{"compound": "CoNiAl", "space_group": "Cm", "system": "-1% biaxial strain in the (001) plane", "method": "GGA-PBE", "lattice constant a [Å]": 12.23, "lattice constant b [Å]": 2.756, "lattice constant c [Å]": 4.109, "density [g/cm³]": 6.941, "mean distance to the nearest neighbour [Å]": 2.418, "shortest distance from Co to its first shell of neighbours [Å]": 2.389}